First-principles data

r2SCAN predicts that CsNaMoCl6 (space group P312) (+2.4% biaxial strain parallel to (0001)) has a frequency of the lowest Γ-point optical mode (negative values denote imaginary frequencies) of 19.33 cm^-1. PET-OMat-S (machine-learned potential) predicts that Zr2HgN (space group Cmcm) (fixed Zr2ZnN cell) has a frequency of the lowest Γ-point optical mode (negative values denote imaginary frequencies) of 29.53 cm^-1. EAM (force field) predicts that W4CuAl3 (space group P3m1) has a frequency of the lowest Γ-point optical mode (negative values denote imaginary frequencies) of 20.04 cm^-1. PBEsol predicts that CsAcSe2 (space group P6_3/mmc) (biaxially strained by +1.6% in the (11-20) plane, cell otherwise fixed) has a frequency of the lowest Γ-point optical mode (negative values denote imaginary frequencies) of 23.14 cm^-1, an average high-frequency dielectric constant of 5.024 and a polarization-averaged long-wavelength refractive index of 2.241.